Calculated properties

amorphous InGaZnO4 with a surface OH density of 6.9 nm⁻², reaction O-H* + InMe2(dmp) → O-InMe(dmp)* + CH4 (first ligand exchange; dmp = 3-dimethylaminopropyl), 1.16 nm² cell by r²SCAN+rVV10 (remark: not checked against measurements; a bond of the adsorbed molecule has already changed; includes a rearrangement of the surface; one patch of a glass that a learned potential made) -> energy of adsorption of the unreacted species (exothermic taken as negative) -1.25 eV
(111) surface of germanium with one H atop every top-layer Ge atom, etch step I(g) → I (on the site's own Ge), with none of the surface's bonds parted (the first reaction of I• near the Ge-Ge back bond of (*Ge)3GeI), 1.25 nm² cell by RPBE//r²SCAN+rVV10 (remark: not checked against measurements; without the halogen atom's spin-orbit coupling) -> adsorption energy of the unreacted molecule (negative = exothermic) -0.31 eV
α-cristobalite SiO2(101) slab with 4.9 single Si–OH groups per square nanometer of surface, reaction O-H* + Al(iBu)3 → O-Al(iBu)2* + isobutane (first ligand exchange), 1.63 nm² cell by HSE06-D3(BJ)//r²SCAN+rVV10 (remark: not checked against measurements) -> energy of adsorption of the unreacted species (exothermic taken as negative) -1.48 eV, ΔE_rxn (separated reactants → separated products) -2.61 eV, final-state energy with the by-product desorbed, referenced to the isolated reactants (best site found) -2.89 eV, ΔE_rxn from separated reactants to products still adsorbed on the surface -2.94 eV, energy change on desorption of the product molecule (adsorbed → gas) 0.33 eV
LiF surface with (100) orientation, ligand transfer F* + BCl3 → Cl* + BFCl2, which hands Cl to a top Li atom (originally bonded to 5 F), 1.18 nm² cell by r²SCAN+rVV10 (remark: not checked against measurements) -> adsorption energy of the unreacted molecule (negative = exothermic) -0.81 eV, ΔE_rxn (separated reactants → separated products) -0.31 eV, reaction energy to the adsorbed products, referenced to the separated reactants, excluding desorption -0.62 eV, energy of the desorbed gaseous product relative to its adsorbed state 0.31 eV